| Compound | Space group | Theory | Elastic constant (C11) [GPa] | Elastic constant (C12) [GPa] | Elastic constant (C13) [GPa] | Elastic constant (C33) [GPa] | Elastic constant (C44) [GPa] | Elastic constant (C66) [GPa] |
|---|---|---|---|---|---|---|---|---|
| In₂Pt₉Ti | #123 | DFT-r2SCAN | 316 | 188 | 187 | 309 | 93.1 | 101 |
| SrAuF4 | I4/mcm | DFT-r2SCAN | 87.2 | 56.0 | 57.7 | 109 | 25.3 | 27.0 |